Calculated properties

| formula | symmetry | case | theory | remark | result |
|---|---|---|---|---|---|
| cubic tantalum metal | Im-3m | gallium diffusion via vacancies, occupying the Ta lattice site, associated with a missing Ta atom | PBEsol on r2SCAN geometries | the same calculation in r2SCAN missed its lab check on differences between solutes | Q with thermal equilibrium vacancies 3.72 eV; activation energy of diffusion at a fixed vacancy concentration 0.45 eV |
| orthorhombic iridium monosilicide | Pnma | silver diffusion via vacancies, substitutional on the Si site, paired with a Si vacancy, b < a < c setting, chemical potentials limited by the elemental phases or spontaneous vacancy formation, competing compounds neglected | optB86b-vdW on r2SCAN geometries | the same calculation in r2SCAN missed its lab check; diffusion in real samples may be far faster | Q with thermal equilibrium vacancies (Ir-rich limit) 2.76 eV; Q with thermal equilibrium vacancies (Si-rich limit) 4.06 eV |
| trigonal tantalum hemicarbide | P-3m1 | titanium diffusion via vacancies, substitutional on the Ta site, paired with a Ta vacancy, chemical potentials limited by the elemental phases or spontaneous vacancy formation, competing compounds neglected | RPBE on r2SCAN geometries | the same calculation in r2SCAN missed its lab check; diffusion in real samples may be far faster | Q with thermal equilibrium vacancies (Ta-rich limit) 8.29 eV; Q with thermal equilibrium vacancies (C-rich limit) 7.30 eV |
| cubic ruthenium aluminide | Pm-3m | potassium diffusion via vacancies, substitutional on the Ru site, paired with a Ru vacancy, chemical potentials limited by the elemental phases or spontaneous vacancy formation, competing compounds neglected | RPBE on r2SCAN geometries | the same calculation in r2SCAN missed its lab check; may not be converged with the cell's size; an upper bound; diffusion in real samples may be far faster | Q with thermal equilibrium vacancies (Ru-rich limit) 3.28 eV; Q with thermal equilibrium vacancies (Al-rich limit) 2.01 eV |
| cubic niobium monocarbide | Fm-3m | bismuth diffusion via vacancies, substitutional on the C site, paired with a C vacancy, chemical potentials limited by the elemental phases or spontaneous vacancy formation, competing compounds neglected | optB86b-vdW on r2SCAN geometries | the same calculation in r2SCAN missed its lab check; diffusion in real samples may be far faster | Q with thermal equilibrium vacancies (Nb-rich limit) 3.41 eV; Q with thermal equilibrium vacancies (C-rich limit) 3.53 eV |
| hexagonal niobium disilicide | P6222 | lanthanum diffusion via vacancies, substitutional on the Si site, paired with a Si vacancy, chemical potentials limited by the elemental phases or spontaneous vacancy formation, competing compounds neglected | optB86b-vdW on r2SCAN geometries | the same calculation in r2SCAN missed its lab check; diffusion in real samples may be far faster | Q with thermal equilibrium vacancies (Nb-rich limit) 1.47 eV; Q with thermal equilibrium vacancies (Si-rich limit) 2.27 eV |
| WC | P-6m2 | Zn migration by the vacancy mechanism, on W's site, paired with a vacancy of W, rich limits set by the pure elements or spontaneous vacancies, ignoring other compounds | r2SCAN | this method missed its lab check; diffusion in real samples may be far faster | Q with thermal equilibrium vacancies (W-rich limit) 9.00 eV; Q with thermal equilibrium vacancies (C-rich limit) 8.53 eV |
| cubic purple gold | Fm-3m | tantalum diffusion via vacancies, substitutional on the Al site, paired with an Al vacancy, chemical potentials limited by the elemental phases or spontaneous vacancy formation, competing compounds neglected | r2SCAN | this method missed its lab check; diffusion in real samples may be far faster | Q with thermal equilibrium vacancies (Au-rich limit) 2.43 eV; Q with thermal equilibrium vacancies (Al-rich limit) 3.16 eV |
| W2C | P-31m | Zr migration by the vacancy mechanism, on W's site, paired with a vacancy of W, rich limits set by the pure elements or spontaneous vacancies, ignoring other compounds | PBEsol on r2SCAN geometries | the same calculation in r2SCAN missed its lab check; diffusion in real samples may be far faster | Q with thermal equilibrium vacancies (W-rich limit) 5.01 eV; Q with thermal equilibrium vacancies (C-rich limit) 4.90 eV |
| cubic ScAl | Pm-3m | indium diffusion via vacancies, substitutional on the Al site, paired with an Al vacancy, chemical potentials limited by the elemental phases or spontaneous vacancy formation, competing compounds neglected | PBEsol on r2SCAN geometries | the same calculation in r2SCAN missed its lab check; an upper bound; diffusion in real samples may be far faster | Q with thermal equilibrium vacancies (Sc-rich limit) 3.10 eV; Q with thermal equilibrium vacancies (Al-rich limit) 4.04 eV |
| W | Pm-3n | Be migration by the vacancy mechanism, on W's site, paired with a vacancy of W | r2SCAN | this method missed its lab check on differences between solutes | Q with thermal equilibrium vacancies 6.34 eV; activation energy of diffusion at a fixed vacancy concentration 2.58 eV |
| Mo3Si | Pm-3n | Sn migration by the vacancy mechanism, on Mo's site, paired with a vacancy of Mo, rich limits set by the pure elements or spontaneous vacancies, ignoring other compounds | optB86b-vdW on r2SCAN geometries | the same calculation in r2SCAN missed its lab check; an upper bound; diffusion in real samples may be far faster | Q with thermal equilibrium vacancies (Mo-rich limit) 3.88 eV; Q with thermal equilibrium vacancies (Si-rich limit) 3.48 eV |
| cubic aluminum | Fm-3m | osmium diffusion via vacancies, occupying the Al lattice site, associated with a missing Al atom | PBEsol on r2SCAN geometries | the same calculation in r2SCAN missed its lab check on differences between solutes | Q with thermal equilibrium vacancies 2.85 eV; activation energy of diffusion at a fixed vacancy concentration 2.16 eV |
| cubic zirconium monocarbide | Fm-3m | manganese diffusion via vacancies, substitutional on the C site, paired with a C vacancy, chemical potentials limited by the elemental phases or spontaneous vacancy formation, competing compounds neglected | PBEsol on r2SCAN geometries | the same calculation in r2SCAN missed its lab check; a lower path may be missing; diffusion in real samples may be far faster | Q with thermal equilibrium vacancies (Zr-rich limit) 1.50 eV; Q with thermal equilibrium vacancies (C-rich limit) 2.46 eV |
| cubic rhodium aluminide | Pm-3m | Vac_{Al} migration, self-diffusion, rich conditions limited only by precipitation of the pure elements or spontaneous vacancies, not by secondary compounds | RPBE on r2SCAN geometries | the same calculation in r2SCAN missed its lab check; diffusion in real samples may be far faster | Q with thermal equilibrium vacancies (Rh-rich limit) 1.92 eV; Q with thermal equilibrium vacancies (Al-rich limit) 3.51 eV |
| cubic OsAl | Pm-3m | calcium diffusion via vacancies, substitutional on the Os site, paired with an Os vacancy, chemical potentials limited by the elemental phases or spontaneous vacancy formation, competing compounds neglected | RPBE on r2SCAN geometries | the same calculation in r2SCAN missed its lab check; an upper bound; diffusion in real samples may be far faster | Q with thermal equilibrium vacancies (Os-rich limit) 3.58 eV; Q with thermal equilibrium vacancies (Al-rich limit) 2.86 eV |